First-principles data

Q: What does DFT (r2SCAN) give for CoAl4Ni2Cu in P4mm?
A: The B_0 is 165 GPa.

Task: estimate the DFT (r2SCAN) result for Cd₂CuC₁₀N₄O₈H₁₄Cl₄ in P1̄.
Answer: B_0 18 GPa

Q: What does PET-OMat-S (machine-learned potential) give for La₄GeAsSe₂ in P2/m?
A: The B_0 is 62 GPa.

Q: What does MACE-MPA-0 (machine-learned potential) give for Hg₆S₃Se₂Te in R3m?
A: The B_0 is 41 GPa.